DFT results

r²SCAN gives CsAgP2O6 in P21/c an elastic stiffness C44 of 18.4 GPa, an elastic stiffness C55 of 20.4 GPa, an elastic stiffness C66 of 12.0 GPa, an elastic stiffness C15 of -0.3 GPa, an elastic stiffness C25 of 7.3 GPa and an elastic stiffness C35 of -8.0 GPa.

r²SCAN predicts that La2Ni3 in Cmce (remark: elastically unstable) has an elastic stiffness C44 of 11.0 GPa, an elastic stiffness C55 of 35.0 GPa and an elastic stiffness C66 of -4.6 GPa.

r²SCAN predicts that SnHf2Mg in P4/mmm has an elastic stiffness C11 of 145 GPa, an elastic stiffness C12 of 80.7 GPa, an elastic stiffness C13 of 71.0 GPa, an elastic stiffness C33 of 142 GPa, an elastic stiffness C44 of 81.5 GPa and an elastic stiffness C66 of 67.8 GPa.

r2SCAN+rVV10 predicts that C10H10ClNO4 in P21/m has an elastic stiffness C46 of 3.7 GPa.

r2SCAN+rVV10 gives La4As2PS in P2/m an elastic stiffness C44 of 62.0 GPa, an elastic stiffness C55 of 61.9 GPa, an elastic stiffness C66 of 47.4 GPa, an elastic stiffness C15 of -21.8 GPa, an elastic stiffness C25 of 20.9 GPa and an elastic stiffness C35 of -0.1 GPa.

r²SCAN gives K2Na3AuO4 in C2/m an elastic stiffness C11 of 65.2 GPa, an elastic stiffness C12 of 28.8 GPa, an elastic stiffness C13 of 42.3 GPa, an elastic stiffness C22 of 88.2 GPa, an elastic stiffness C23 of 35.2 GPa and an elastic stiffness C33 of 79.6 GPa.

r2SCAN+rVV10 predicts that C14H9Cu2N5S2 in P-1 has an elastic stiffness C11 of 59.9 GPa, an elastic stiffness C12 of 20.9 GPa, an elastic stiffness C13 of 30.6 GPa, an elastic stiffness C22 of 26.4 GPa, an elastic stiffness C23 of 16.8 GPa and an elastic stiffness C33 of 51.4 GPa.

r2SCAN+U gives Ca3Cr3P4O16 in P-1 an elastic stiffness C24 of 1.5 GPa, an elastic stiffness C25 of 7.6 GPa, an elastic stiffness C26 of -5.8 GPa, an elastic stiffness C34 of -11.5 GPa, an elastic stiffness C35 of -5.5 GPa and an elastic stiffness C36 of -2.0 GPa.

r²SCAN predicts that Ga3ZnCa4 in Pmm2 has an elastic stiffness C44 of 37.7 GPa, an elastic stiffness C55 of 23.1 GPa and an elastic stiffness C66 of 39.5 GPa.

r²SCAN predicts that LaMgIr in Pnma has an elastic stiffness C11 of 134 GPa, an elastic stiffness C12 of 68.0 GPa, an elastic stiffness C13 of 49.3 GPa, an elastic stiffness C22 of 119 GPa, an elastic stiffness C23 of 74.8 GPa and an elastic stiffness C33 of 114 GPa.

r²SCAN predicts that Y4GaAsS2 in P2/m has an elastic stiffness C46 of 19.8 GPa.

r2SCAN+rVV10 predicts that C2H10N2O12S4Zn3 in C2/c has an elastic stiffness C46 of -0.5 GPa.

r²SCAN predicts that Ti4ZnGaN2 in P-6m2 has an elastic stiffness C11 of 320 GPa, an elastic stiffness C12 of 74.3 GPa, an elastic stiffness C13 of 98.5 GPa, an elastic stiffness C33 of 280 GPa and an elastic stiffness C44 of 114 GPa.

r²SCAN predicts that Ga2Ca2BaGe2 in Immm has an elastic stiffness C11 of 114 GPa, an elastic stiffness C12 of 16.5 GPa, an elastic stiffness C13 of 22.4 GPa, an elastic stiffness C22 of 87.4 GPa, an elastic stiffness C23 of 28.3 GPa and an elastic stiffness C33 of 106 GPa.

r²SCAN gives NbAlSrO5 in C2/c an elastic stiffness C11 of 187 GPa, an elastic stiffness C12 of 74.2 GPa, an elastic stiffness C13 of 73.0 GPa, an elastic stiffness C22 of 286 GPa, an elastic stiffness C23 of 87.5 GPa and an elastic stiffness C33 of 238 GPa.

r2SCAN+rVV10 gives PdHg2Tl2Cl8 in C2/m an elastic stiffness C46 of 1.1 GPa.

r²SCAN gives Nb2CP MAX phase an elastic stiffness C11 of 383 GPa, an elastic stiffness C12 of 119 GPa, an elastic stiffness C13 of 172 GPa, an elastic stiffness C33 of 416 GPa and an elastic stiffness C44 of 193 GPa.

r²SCAN predicts that ZnTi5 in Cmmm has an elastic stiffness C44 of 80.3 GPa, an elastic stiffness C55 of 96.4 GPa and an elastic stiffness C66 of 86.4 GPa.

r2SCAN+rVV10 gives Sc(ClO4)2(OH)·H2O in P21/c an elastic stiffness C44 of 15.4 GPa, an elastic stiffness C55 of 15.8 GPa, an elastic stiffness C66 of 13.6 GPa, an elastic stiffness C15 of -1.4 GPa, an elastic stiffness C25 of 0.1 GPa and an elastic stiffness C35 of -2.5 GPa.

r²SCAN predicts that V4RhS8 in P-1 has an elastic stiffness C44 of 55.1 GPa, an elastic stiffness C55 of 47.5 GPa, an elastic stiffness C66 of 42.1 GPa, an elastic stiffness C14 of 4.1 GPa, an elastic stiffness C15 of 9.0 GPa and an elastic stiffness C16 of 4.6 GPa.

r²SCAN gives Li2U3O20P4 in P-1 an elastic stiffness C11 of 63.2 GPa, an elastic stiffness C12 of 21.8 GPa, an elastic stiffness C13 of 40.4 GPa, an elastic stiffness C22 of 132 GPa, an elastic stiffness C23 of 23.1 GPa and an elastic stiffness C33 of 80.4 GPa.

r²SCAN predicts that PtDySb in F-43m has an elastic stiffness C11 of 181 GPa, an elastic stiffness C12 of 74.9 GPa and an elastic stiffness C44 of 54.7 GPa.

r²SCAN gives Rh3IrPt4 in I4/mmm an elastic stiffness C11 of 416 GPa, an elastic stiffness C12 of 214 GPa, an elastic stiffness C13 of 232 GPa, an elastic stiffness C33 of 406 GPa, an elastic stiffness C44 of 149 GPa and an elastic stiffness C66 of 122 GPa.

r²SCAN predicts that YAgAl in Imm2 has an elastic stiffness C11 of 152 GPa, an elastic stiffness C12 of 45.5 GPa, an elastic stiffness C13 of 56.7 GPa, an elastic stiffness C22 of 129 GPa, an elastic stiffness C23 of 53.7 GPa and an elastic stiffness C33 of 136 GPa.